Computed values

Crystal, Symmetry, Case, Functional, Remark, Result
diffusion of the interstitial N along the (211) twin boundary in θ-CuAl2, -, -, DFT-PBEsol, not checked against measurements, "ΔEm ([01-1]) 1.55 eV; migration energy in the plane, orthogonal to [01-1] 1.55 eV; minimum migration barrier over directions, relative to the bulk value -0.01 eV; migration barrier in the easiest direction minus the bulk's, plus the segregation energy -0.24 eV"
orthorhombic MoN (molybdenum mononitride), #62, "vacancy-mediated W diffusion, Mo-site substitution plus Mo vacancy, b < c < a cell convention", DFT-r2SCAN, "not checked against measurements; the perfect host can distort, which makes this less sure; activation energies built on it missed their lab check", "migration barrier Em (∥ [100]) 2.68 eV; upper bound on the barrier to 3D long-range migration, Em 3.01 eV; maximum saddle-point energy of the dopant-moving jumps, with the lowest dopant–vacancy pair as zero 2.57 eV"